Computed values

With DFT (r2SCAN), we obtain for the (0001) surface of TmNb3MoS8 (P63/mmc) (remark: may be polar) a γ_surf of 1.1 J m-2. With DFT (r2SCAN), we obtain for the (110) surface of IrGe2 (I41/acd) a γ_surf of 1.2 J m-2. With DFT (r2SCAN), we obtain for a (130)-oriented N4ScTi5 surface (Pmmm, orthorhombic) a γ_surf of 1.7 J m-2. With r2SCAN+rVV10, we obtain for a (0001)-oriented CaLaSi2Te6 surface (R3, rhombohedral) a γ_surf of 0.1 J m-2. Calculations on a (120)-oriented Fe4Si2Zr surface (Pnnm, orthorhombic) with DFT (r2SCAN) yield a γ_surf of 2.1 J m-2. Calculations on the (20-21) surface of Sc2GeN (P63/mmc) with DFT (r2SCAN) yield a γ_surf of 1.4 J m-2. With DFT (r2SCAN), we obtain for the (010) surface of HgZn17PdTe18 (Pmn21) a γ_surf of 0.2 J m-2. With DFT (r2SCAN), we obtain for a (103)-oriented Ac3GeS2 surface (Immm, orthorhombic) a γ_surf of 0.6 J m-2. Calculations on a (411)-oriented Al17Pt9Zn surface (I-4m2, tetragonal) with DFT (r2SCAN) yield a γ_surf of 1.4 J m-2. Calculations on the (40-1) surface of Li2Ca2ZnGeAs4 (C2/m) with DFT (r2SCAN) yield a γ_surf of 0.5 J m-2. With DFT (r2SCAN), we obtain for the (101) surface of CsTaN2 (I-42d) (remark: may be polar) a γ_surf of 1.4 J m-2. Calculations on a (110)-oriented NTa2Zr surface (P4/nmm, tetragonal) with DFT (r2SCAN) yield a γ_surf of 2.2 J m-2. Calculations on a (102)-oriented N3Ti2V surface (Pnma, orthorhombic) with DFT (r2SCAN) yield a γ_surf of 1.6 J m-2. With DFT (r2SCAN), we obtain for a (0001)-oriented CLu2 surface (P-3m1, trigonal) a γ_surf of 0.9 J m-2. With r2SCAN+U+rVV10, we obtain for a (001)-oriented CrF6Li surface (P-1, triclinic) a γ_surf of 0.1 J m-2. Calculations on a (001)-oriented Al6Bi2Co8Na surface (P4/mmm, tetragonal) with DFT (r2SCAN) yield a γ_surf of 0.2 J m-2. With DFT (r2SCAN), we obtain for a (021)-oriented C4Hf3U surface (Cmmm, orthorhombic) a γ_surf of 1.6 J m-2. With DFT (r2SCAN), we obtain for the (001) surface of WAl3 (C2) a γ_surf of 1.0 J m-2. Calculations on a (111)-oriented Ni5Pt3 surface (P2/m, monoclinic) with DFT (r2SCAN) yield a γ_surf of 1.8 J m-2. With DFT (r2SCAN), we obtain for the (111) surface of Ba3PbN (Pm-3m) a γ_surf of 0.2 J m-2. Calculations on a (131)-oriented C5Sc3Ti3 surface (Cm, monoclinic) with DFT (r2SCAN) yield a γ_surf of 1.6 J m-2. Calculations on a (111)-oriented Ba2O surface (P4/nmm, tetragonal) with r2SCAN+rVV10 yield a γ_surf of 0.4 J m-2. Calculations on a (111)-oriented AlHN4ThY2 surface (I4/mcm, tetragonal) with DFT (r2SCAN) yield a γ_surf of 1.6 J m-2. Calculations on the (101) surface of Na4Hf3Ti9N16 (P1) with DFT (r2SCAN) yield a γ_surf of 1.2 J m-2.